Computed values

| Compound | Space group | Case | Method | Result |
|---|---|---|---|---|
| GaAl6P7 | R3 | In substituting for Al (site 2 of 2), 1 in 12 | HSE | calculated widest DOS gap near the Fermi level EF 2.307 eV; calculated highest occupied to lowest unoccupied eigenvalue gap 2.307 eV |
| ordered W0.375Mo0.625 | Pmm2, no. 25 | - | mBEEF | DOS within ~0.4 eV of EF 0.542 states/eV per atom |
| CuSn2Sb3 | Cc, no. 9 | In_{Sn} (site 2 of 2), 1 in 12 | HSE | DOS within ~0.4 eV of EF 0.151 states/eV per atom |
| W2MoGe2Si4 | Fmm2, no. 42 | - | SevenNet-0 (machine-learned potential) | volume 14.3 Å^3/atom |